Relaxed structures from a DFT study of atomic I adsorbed on Si-terminated Mo3Si(110) precovered with 6.7 I per nm²

They can include metastable forms and reference structures, such as a clean host or a free molecule. Learned potentials proposed many of the starting structures, and made any amorphous part.

A slab (I10Mo48Si24), relaxed in rev-vdW-DF2 with the first 32 atoms held:
82
Lattice="11.9807 0 0 -3.9936 11.2955 0 0 0 22.5" pbc="T T F"
Si 5.99 0 6
Si 9.984 1.412 6
Si 1.997 2.824 6
Si 5.99 4.236 6
Si -1.997 5.648 6
Si 1.997 7.06 6
Si 5.99 8.472 6
Si -1.997 9.884 6
Mo 0.499 0.706 6.865
Mo 3.494 0.706 6.865
Mo -0.499 3.53 6.865
Mo 8.486 3.53 6.865
Mo 4.493 6.354 6.865
Mo 7.488 6.354 6.865
Mo 0.499 9.178 6.865
Mo 3.494 9.178 6.865
Mo 7.987 0.706 7.729
Mo 5.99 2.118 7.729
Mo 3.994 3.53 7.729
Mo 1.997 4.942 7.729
Mo 0 6.354 7.729
Mo -1.997 7.766 7.729
Mo 7.987 9.178 7.729
Mo 5.99 10.589 7.729
Mo 1.498 2.118 8.594
Mo 10.483 2.118 8.594
Mo 6.489 4.942 8.594
Mo 9.485 4.942 8.594
Mo 2.496 7.766 8.594
Mo 5.491 7.766 8.594
Mo -1.498 10.589 8.594
Mo 1.498 10.589 8.594
Si 3.994 1.415 9.425
Si 7.974 2.815 9.443
Si -0.015 4.236 9.44
Si 3.985 5.646 9.423
Si 7.997 7.06 9.431
Si 0 8.485 9.45
Si 4.002 9.892 9.443
Si -3.983 11.286 9.421
Mo 9.434 0.649 10.333
Mo 6.532 0.76 10.342
Mo 5.43 3.459 10.319
Mo 2.54 3.624 10.316
Mo 1.419 6.287 10.314
Mo -1.437 6.461 10.34
Mo 6.56 9.254 10.313
Mo -2.541 9.062 10.353
Mo 1.997 0.71 11.076
Mo -0.022 2.1 11.141
Mo 9.976 3.507 11.124
Mo 8.001 4.947 11.111
Mo 5.994 6.357 11.124
Mo 3.986 7.763 11.078
Mo 2.001 9.191 11.164
Mo 0.014 10.599 11.16
Mo 4.386 1.942 12.07
Mo 7.585 2.235 12.096
Mo 0.395 4.763 12.098
Mo 3.624 5.12 12.101
Mo 4.385 10.489 12.086
Mo 7.577 10.787 12.057
Mo 8.341 7.516 12.226
Mo -0.345 7.972 12.248
Si 1.988 2.862 12.663
Si 5.927 4.232 12.68
Si -1.97 5.651 12.684
Si 1.996 7.038 12.677
Si 6.017 8.477 12.651
Si -1.993 9.875 12.673
Si 6.048 0.074 12.883
Si 9.906 1.345 12.872
I 7.212 3.397 14.74
I -0.559 4.713 14.749
I 4.82 9.363 14.715
I -3.336 10.78 14.685
I 3.359 2.109 14.753
I 3.215 5.957 14.812
I 8.087 7.123 14.957
I -0.249 8.249 14.958
I 1.913 11.113 15.514
I 10.015 1.504 15.589

A slab (I10Mo48Si24), relaxed in rev-vdW-DF2 with the first 32 atoms held:
82
Lattice="11.9807 0 0 -3.9936 11.2955 0 0 0 22.5" pbc="T T F"
Si 5.99 0 6
Si 9.984 1.412 6
Si 1.997 2.824 6
Si 5.99 4.236 6
Si -1.997 5.648 6
Si 1.997 7.06 6
Si 5.99 8.472 6
Si -1.997 9.884 6
Mo 0.499 0.706 6.865
Mo 3.494 0.706 6.865
Mo -0.499 3.53 6.865
Mo 8.486 3.53 6.865
Mo 4.493 6.354 6.865
Mo 7.488 6.354 6.865
Mo 0.499 9.178 6.865
Mo 3.494 9.178 6.865
Mo 7.987 0.706 7.729
Mo 5.99 2.118 7.729
Mo 3.994 3.53 7.729
Mo 1.997 4.942 7.729
Mo 0 6.354 7.729
Mo -1.997 7.766 7.729
Mo 7.987 9.178 7.729
Mo 5.99 10.589 7.729
Mo 1.498 2.118 8.594
Mo 10.483 2.118 8.594
Mo 6.489 4.942 8.594
Mo 9.485 4.942 8.594
Mo 2.496 7.766 8.594
Mo 5.491 7.766 8.594
Mo -1.498 10.589 8.594
Mo 1.498 10.589 8.594
Si 3.979 1.412 9.44
Si 7.979 2.822 9.423
Si 0.009 4.236 9.431
Si 3.994 5.662 9.45
Si 7.995 7.068 9.443
Si 0.01 8.462 9.421
Si 3.994 9.887 9.424
Si 7.974 11.287 9.443
Mo 9.424 0.635 10.319
Mo 6.533 0.8 10.316
Mo 5.413 3.463 10.314
Mo 2.556 3.637 10.34
Mo -1.427 6.43 10.313
Mo -2.546 9.121 10.333
Mo 6.532 9.232 10.342
Mo 1.452 6.238 10.353
Mo 1.988 0.683 11.124
Mo 0.014 2.123 11.111
Mo 9.987 3.533 11.124
Mo 7.979 4.939 11.078
Mo 1.997 9.182 11.076
Mo -0.022 10.572 11.141
Mo 5.995 6.367 11.164
Mo 4.008 7.775 11.16
Mo 4.389 1.939 12.097
Mo 7.617 2.296 12.101
Mo 8.378 7.666 12.086
Mo -0.41 7.963 12.057
Mo 4.386 10.413 12.07
Mo 7.585 10.707 12.096
Mo 0.354 4.692 12.226
Mo 3.649 5.148 12.248
Si 5.982 0.038 12.663
Si 9.92 1.408 12.68
Si 2.024 2.827 12.684
Si 5.989 4.214 12.677
Si -1.97 5.653 12.651
Si 2.001 7.052 12.672
Si 6.049 8.546 12.883
Si -2.075 9.817 12.872
I 11.206 0.573 14.74
I 3.434 1.889 14.749
I 8.813 6.539 14.715
I 0.658 7.956 14.685
I 7.208 3.133 14.813
I 3.359 10.581 14.753
I 0.1 4.299 14.957
I 3.744 5.425 14.958
I 5.907 8.289 15.514
I -1.966 9.976 15.59

A slab (I10Mo48Si24), relaxed in rev-vdW-DF2 with the first 32 atoms held:
82
Lattice="11.9807 0 0 -3.9936 11.2955 0 0 0 22.5" pbc="T T F"
Si 5.99 0 6
Si 9.984 1.412 6
Si 1.997 2.824 6
Si 5.99 4.236 6
Si -1.997 5.648 6
Si 1.997 7.06 6
Si 5.99 8.472 6
Si -1.997 9.884 6
Mo 0.499 0.706 6.865
Mo 3.494 0.706 6.865
Mo -0.499 3.53 6.865
Mo 8.486 3.53 6.865
Mo 4.493 6.354 6.865
Mo 7.488 6.354 6.865
Mo 0.499 9.178 6.865
Mo 3.494 9.178 6.865
Mo 7.987 0.706 7.729
Mo 5.99 2.118 7.729
Mo 3.994 3.53 7.729
Mo 1.997 4.942 7.729
Mo 0 6.354 7.729
Mo -1.997 7.766 7.729
Mo 7.987 9.178 7.729
Mo 5.99 10.589 7.729
Mo 1.498 2.118 8.594
Mo 10.483 2.118 8.594
Mo 6.489 4.942 8.594
Mo 9.485 4.942 8.594
Mo 2.496 7.766 8.594
Mo 5.491 7.766 8.594
Mo -1.498 10.589 8.594
Mo 1.498 10.589 8.594
Si 3.994 1.415 9.424
Si 7.974 2.815 9.443
Si -0.015 4.236 9.44
Si 3.985 5.646 9.423
Si 7.997 7.06 9.431
Si 0 8.485 9.45
Si 4.002 9.892 9.443
Si -3.983 11.286 9.421
Mo 9.434 0.649 10.333
Mo 6.532 0.76 10.342
Mo 5.43 3.459 10.319
Mo 2.54 3.624 10.316
Mo 1.419 6.287 10.314
Mo -1.437 6.461 10.34
Mo 6.56 9.254 10.313
Mo -2.541 9.062 10.353
Mo 1.997 0.71 11.076
Mo -0.022 2.1 11.141
Mo 9.975 3.507 11.124
Mo 8.001 4.947 11.111
Mo 5.994 6.357 11.124
Mo 3.985 7.763 11.078
Mo 2.001 9.191 11.164
Mo 0.014 10.599 11.16
Mo 4.386 1.942 12.07
Mo 7.585 2.235 12.096
Mo 0.395 4.763 12.098
Mo 3.624 5.12 12.101
Mo 4.385 10.49 12.086
Mo 7.577 10.787 12.057
Mo 8.341 7.516 12.226
Mo -0.345 7.972 12.248
Si 1.988 2.862 12.663
Si 5.927 4.232 12.68
Si -1.97 5.651 12.684
Si 1.996 7.038 12.677
Si 6.017 8.477 12.651
Si -1.993 9.875 12.672
Si 6.048 0.074 12.883
Si 9.906 1.345 12.872
I 7.212 3.397 14.74
I -0.559 4.713 14.749
I 4.82 9.363 14.715
I -3.336 10.779 14.685
I 3.359 2.109 14.753
I 3.214 5.957 14.813
I 8.087 7.123 14.957
I -0.249 8.249 14.958
I 1.913 11.112 15.514
I 10.015 1.504 15.589

A slab (I10Mo48Si24), relaxed in rev-vdW-DF2 with the first 32 atoms held:
82
Lattice="11.9807 0 0 -3.9936 11.2955 0 0 0 22.5" pbc="T T F"
Si 5.99 0 6
Si 9.984 1.412 6
Si 1.997 2.824 6
Si 5.99 4.236 6
Si -1.997 5.648 6
Si 1.997 7.06 6
Si 5.99 8.472 6
Si -1.997 9.884 6
Mo 0.499 0.706 6.865
Mo 3.494 0.706 6.865
Mo -0.499 3.53 6.865
Mo 8.486 3.53 6.865
Mo 4.493 6.354 6.865
Mo 7.488 6.354 6.865
Mo 0.499 9.178 6.865
Mo 3.494 9.178 6.865
Mo 7.987 0.706 7.729
Mo 5.99 2.118 7.729
Mo 3.994 3.53 7.729
Mo 1.997 4.942 7.729
Mo 0 6.354 7.729
Mo -1.997 7.766 7.729
Mo 7.987 9.178 7.729
Mo 5.99 10.589 7.729
Mo 1.498 2.118 8.594
Mo 10.483 2.118 8.594
Mo 6.489 4.942 8.594
Mo 9.485 4.942 8.594
Mo 2.496 7.766 8.594
Mo 5.491 7.766 8.594
Mo -1.498 10.589 8.594
Mo 1.498 10.589 8.594
Si 11.975 0.007 9.424
Si 0.006 4.229 9.424
Si 3.998 5.636 9.422
Si 7.995 7.07 9.448
Si -0.008 8.462 9.448
Si 3.989 9.896 9.422
Si 3.991 1.397 9.453
Si 7.99 2.838 9.454
Mo 9.397 0.641 10.323
Mo 6.538 0.814 10.326
Mo 5.443 3.421 10.326
Mo 2.584 3.595 10.323
Mo 1.443 6.261 10.308
Mo -1.465 6.413 10.341
Mo -2.528 9.118 10.341
Mo 6.544 9.271 10.308
Mo 0 2.118 11.081
Mo 5.992 6.348 11.083
Mo 3.994 7.766 11.107
Mo 1.996 9.183 11.083
Mo 1.996 0.688 11.159
Mo 9.985 3.548 11.159
Mo 7.989 4.945 11.168
Mo -0.002 10.586 11.168
Mo 0.354 4.78 12.061
Mo 3.629 5.145 12.114
Mo 8.418 7.64 12.096
Mo -0.431 7.892 12.096
Mo 4.359 10.387 12.113
Mo 7.634 10.751 12.061
Mo 4.39 1.91 12.258
Mo 7.592 2.327 12.257
Si 6.037 0.009 12.683
Si 9.95 1.408 12.659
Si 2.032 2.828 12.659
Si 5.943 4.226 12.683
Si 2 7.018 12.651
Si 5.988 8.514 12.651
Si -1.964 5.722 12.879
Si -2.03 9.809 12.879
I 11.141 0.408 14.723
I 0.838 3.826 14.722
I 4.427 5.317 14.815
I 7.236 7.732 14.752
I 0.751 7.796 14.751
I 3.554 10.218 14.813
I 4.263 1.671 14.966
I 7.72 2.568 14.964
I 9.804 5.46 15.511
I -1.815 10.072 15.51
